First-principles data

[DFT-r2SCAN] CaPt6Ga4 (P-6m2, no. 187): L* (CIELAB colour) = 78, CIELAB red-green coordinate a* = 2, CIELAB b* (+ yellow, − blue) = 0.00, C*ab = 2